| formula | symmetry | method | enthalpy of formation [eV atom⁻¹] |
|---|---|---|---|
| orthorhombic ScOF | #31 | r2SCAN | -4.0 |
| trigonal RbCsSeO4 | #164 | r2SCAN | -1.5 |
| cubic HfKCsCl6 | #216 | r2SCAN | -2.3 |
| KBr2Cl | Pnma | r2SCAN+rVV10 | -1.2 |
| La2RuN4 | I4/mmm | r2SCAN | -0.8 |
| CsTlH | R-3m | HSE06 | -0.1 |
| trigonal PtBa2 | #164 | PBEsol | -0.6 |
| tetragonal MoNbSi4 | #123 | r2SCAN+rVV10 | -0.5 |
| monoclinic Ir15Mo3Li2 | #12 | PBEsol | -0.2 |
| orthorhombic PtK3Ge4 | #59 | r2SCAN | -0.3 |
| rhombohedral Al4Pt4Mg | #166 | PBE | -0.9 |
| tetragonal GaMo2Nb | #131 | r2SCAN+rVV10 | -0.2 |